DFT results

At the r2SCAN meta-GGA level, interstitial H (charge +1) in amorphous mixed oxide of indium, gallium and zinc in the atomic proportions 2:1:3 (remark: not checked against measurements; a learned potential made the glass; without the cell's charged background, about 0.2 eV higher per unit of positive charge; with the core hole its sign may differ; some sites include a lasting rearrangement of the glass) shows an initial-state ΔEB(O 1s) (mean for non-hydroxyl O within 4 Å of the defect, referenced to the same atoms in the defect-free cell, averaged over 29 sites) of 0.09 eV, an initial-state O 1s binding energy shift (averaged over non-hydroxyl O within 4 Å of the defect, relative to the same atoms in the defect-free structure, minimum of 29 sites) of -0.10 eV and a highest of 29 per-site averages of the initial-state O 1s XPS binding energy shift for non-hydroxyl oxygen within 4 Å of the defect, with respect to the same atoms in its absence of 0.22 eV.
According to r2SCAN meta-GGA, an O atom (bonded to 3 In and 1 Zn; 3.94 Å from the defect) at an O vacancy holding two H (charge 0; as two H on metals; the missing O was bonded to 2 In, 1 Ga and 1 Zn; nearest metals In at 2.0 Å, In at 2.2 Å, Ga at 2.3 Å, Zn at 2.8 Å and Ga at 3.3 Å) in amorphous mixed oxide of indium, gallium and zinc in the atomic proportions 3:1:2 (remark: not checked against measurements; a learned potential made the glass; includes a lasting rearrangement of the glass; with the core hole its sign may differ) has an O 1s binding energy shift in the initial-state approximation, relative to the O mean in the pristine film of 0.05 eV and an initial-state O 1s core-level binding energy shift relative to the same atom in the defect-free structure of -0.09 eV.
At the r2SCAN meta-GGA level, an O atom (bonded to 1 Ga and 3 Zn; 3.21 Å from the defect) at interstitial H (charge -1; as H on metal; nearest metals Zn at 1.6 Å, Ga at 2.6 Å, Zn at 2.7 Å, Zn at 3.0 Å and Ga at 3.0 Å) in amorphous GaZnO_x (Ga/Zn = 1/5) (remark: not checked against measurements; a learned potential made the glass; usually not the lowest form at this charge; includes a lasting rearrangement of the glass; without the cell's charged background, about 0.2 eV higher per unit of positive charge; with the core hole its sign may differ) shows an O 1s binding energy shift in the initial-state approximation, relative to the O mean in the pristine film of 0.63 eV and an initial-state O 1s core-level binding energy shift relative to the same atom in the defect-free structure of 0.03 eV.
According to r2SCAN meta-GGA, an O atom (bonded to 1 In, 1 Ga and 2 Zn; 2.51 Å from the defect) at an O vacancy (charge +2; the missing O was bonded to 1 In, 1 Ga and 2 Zn; nearest metals Zn at 1.9 Å, Zn at 2.2 Å, Ga at 2.4 Å, In at 2.6 Å and Zn at 3.1 Å) in amorphous mixed oxide of indium, gallium and zinc in the atomic proportions 5:1:6 (remark: not checked against measurements; a learned potential made the glass; without the cell's charged background, about 0.2 eV higher per unit of positive charge; with the core hole its sign may differ) has an O 1s binding energy shift in the initial-state approximation, relative to the O mean in the pristine film of 0.27 eV and an initial-state O 1s core-level binding energy shift relative to the same atom in the defect-free structure of 0.14 eV.